First-principles data

Q: What does N12 give for P_Si in hexagonal WSi2 (on 1 of 18 sublattice sites)?
A: The energy of substitution is 1.00 eV.

Task: estimate the PET-OMAD-S (machine-learned potential) result for Pt_Pd (site 1 of 3) in Mg-Pd-Zn compound Mg2Pd8Zn [P4/mmm, tetragonal] (on 1 of 32 sublattice sites).
Answer: energy of substitution -0.17 eV

Q: What does MACE-MPA-0 (machine-learned potential) give for Ga_Ge in Li2SnGeS4 [Cm, monoclinic] (on 1 of 4 sublattice sites)?
A: The energy of substitution is -0.50 eV.

Task: estimate the SOGGA result for P_Te (site 2 of 3) in 1T'-TaTe2 [C2/m, monoclinic] (on 1 of 18 sublattice sites) (remark: doubtful: it includes the strain energy of another functional's geometry).
Answer: energy of substitution 0.37 eV

Task: estimate the DFT (LDA) result for Tl_In (2-fold site) in In-Sn-Bi compound In2SnBi2 [C2/m, monoclinic] (on 1 of 12 sublattice sites).
Answer: energy of substitution -0.04 eV

Q: What does hybrid DFT (HSE06) give for Si substituting for Sb in Zr6VSb2 [P31m] (1 in 6)?
A: The energy of substitution is 0.32 eV.

Q: What does DFT (r2SCAN) give for Cu_Mg (4-fold site) in Mg2SiO4 [Cmc2_1, orthorhombic] (on 1 of 20 sublattice sites)?
A: The energy of substitution is 4.58 eV.

Task: estimate the hybrid DFT (HSE06) result for Ti_Hf in hafnium zirconium nitride (Hf4ZrN4) [I4/m, tetragonal] (on 1 of 16 sublattice sites) (remark: doubtful: it includes the strain energy of another functional's geometry).
Answer: energy of substitution 0.07 eV

Task: estimate the PET-MAD-S 1.6 (machine-learned potential) result for Al_Pt (next to 1 Au, 10 Pt and 1 Sn) in Pt-Au-Sn compound Pt4AuSn [P2_1/m, monoclinic] (on 1 of 16 sublattice sites).
Answer: energy of substitution -2.14 eV

Q: What does vdW-DF2 give for Sb_Sn in Sr-Mg-Sn compound SrMg6Sn2 [P4/mmm, tetragonal] (on 1 of 8 sublattice sites) (remark: doubtful: it includes the strain energy of another functional's geometry)?
A: The energy of substitution is -0.38 eV.

Task: estimate the DFT (r2SCAN) result for Si_Ga (site 3 of 3) in Y-Zn-Ga compound Y4ZnGa3 [Pmm2, orthorhombic] (on 1 of 12 sublattice sites).
Answer: energy of substitution -0.37 eV

Task: estimate the DFT-PBEsol result for Cu_Ag in Hf-Co-Ag compound HfCo4Ag [F-43m, cubic] (on 1 of 4 sublattice sites).
Answer: energy of substitution -0.15 eV

Q: What does BEEF-vdW give for Si_Au in tetra-auricupride (AuCu) (on 1 of 16 sublattice sites) (remark: doubtful: it includes the strain energy of another functional's geometry)?
A: The energy of substitution is 0.32 eV.

Task: estimate the DFT-PBEsol result for Bi substituting for Pt in Sn3PtS3Se5 [P3m1] (1 in 4) (remark: doubtful: it includes the strain energy of another functional's geometry).
Answer: energy of substitution 0.94 eV

Q: What does DFT (LDA) give for Mo substituting for In (site 2 of 2) in ε-InSe [P-6m2] (1 in 16) (remark: doubtful: it includes the strain energy of another functional's geometry)?
A: The energy of substitution is 3.28 eV.

Q: What does rev-vdW-DF2 give for Ta_Y in yttrium boride (YB4) [P4/mbm, tetragonal] (on 1 of 8 sublattice sites) (remark: doubtful: it includes the strain energy of another functional's geometry)?
A: The energy of substitution is 3.79 eV.

Task: estimate the DFT (r2SCAN) result for Co_Si (site 3 of 4) in GeSi7 [P-4m2, tetragonal] (on 1 of 28 sublattice sites).
Answer: energy of substitution 1.76 eV

Q: What does rVV10 give for N substituting for C in H3Sn2PCO3Cl2 [P-1] (1 in 4)?
A: The energy of substitution is 1.18 eV.

Task: estimate the DFT-PBEsol result for Zr substituting for Mo (site 1 of 2) in MoN [P31c] (1 in 16).
Answer: energy of substitution -1.73 eV

Task: estimate the PET-OMAD-S (machine-learned potential) result for Ge_As (site 2 of 2) in In4P2AsSb [Cm, monoclinic] (on 1 of 6 sublattice sites).
Answer: energy of substitution 0.94 eV

Task: estimate the DFT (LDA) result for W_Hf in 1T-HfTe2 (on 1 of 9 sublattice sites) (remark: doubtful: it includes the strain energy of another functional's geometry).
Answer: energy of substitution 3.09 eV

Task: estimate the PET-OMat-S (machine-learned potential) result for Ge_Pt in L12 MnPt3 [Pm-3m, cubic] (on 1 of 24 sublattice sites).
Answer: energy of substitution -0.38 eV

Q: What does DFT-PBEsol give for Ta_Ti in titanium molybdenum antimonide (Ti2MoSb) [P4/mmm, tetragonal] (on 1 of 16 sublattice sites)?
A: The energy of substitution is 0.69 eV.

Q: What does MS-B86bl give for Pb_Co in Ta-Co compound Ta2Co [I4/mcm, tetragonal] (on 1 of 8 sublattice sites) (remark: doubtful: it includes the strain energy of another functional's geometry)?
A: The energy of substitution is 3.00 eV.

Task: estimate the DFT (r2SCAN) result for F_Cl in Cs2SnCl2At2 [I4/mmm, tetragonal] (on 1 of 10 sublattice sites).
Answer: energy of substitution -1.34 eV

Q: What does optB88-vdW give for C_Ge in GeSe2 [I-42d, tetragonal] (on 1 of 10 sublattice sites) (remark: doubtful: it includes the strain energy of another functional's geometry)?
A: The energy of substitution is 3.22 eV.

Q: What does DFT-PBEsol give for Ti_In (4-fold site) in indium sulfide (In3S4) [I4_1/amd, tetragonal] (on 1 of 12 sublattice sites)?
A: The energy of substitution is -1.33 eV.

Task: estimate the DFT-PBEsol result for Mo_W (next to 8 V and 6 W) in Ta-V-W compound TaV2W3 [P4/mmm, tetragonal] (on 1 of 12 sublattice sites).
Answer: energy of substitution -0.06 eV

Q: What does PET-MAD-S 1.6 (machine-learned potential) give for Ga_Sn (site 1 of 3) in Sn3PtS4Se4 [P3m1, trigonal] (on 1 of 9 sublattice sites) (remark: doubtful: it includes the strain energy of another functional's geometry)?
A: The energy of substitution is 0.39 eV.

Q: What does SevenNet-0 (machine-learned potential) give for Zn substituting for Fe in MnFe2Ga3 [Cmmm] (1 in 12)?
A: The energy of substitution is 0.29 eV.

Q: What does DFT-PBEsol give for Sb substituting for Si in Co2AlSi2 [P-3m1] (1 in 18)?
A: The energy of substitution is 1.68 eV.

Task: estimate the PET-OMAD-S (machine-learned potential) result for Sn_Al (next to 12 Al) in Cu-Al compound Cu2Al5 [R-3m, rhombohedral] (on 1 of 35 sublattice sites).
Answer: energy of substitution 0.78 eV